Crystal  System  Functional  Remark  Result
aqueous conversion of Si(C₂H₃O₂)₂(OH)₂ and H₂O into the Si(C₂H₃O₂)₂(OH)₃⁻ anion and H⁺  ligand, in any protonation state: acetate  LC-ωPBE-D3(BJ)/SMD//B3LYP-D4 with no outer waters and a literature proton hydration energy  the same calculation in ωB97M-V/SMD missed its lab check; the method's mean absolute error on like measurements is 4.1 log units  ionisation constant pKa at 25 °C 4.4
H₂O₂ adsorbed on the hydroxylated monoclinic HfO₂ (1̄11) surface (2.3 terminal OH/nm² and 2.3 bridging OH/nm²)  undissociated, 0.76 molecules/nm²  r²SCAN+rVV10  -  adsorbate charge state from Bader charge analysis (net charge, electron gain negative) -0.03 e; ΔE_vac on adsorption 0.18 eV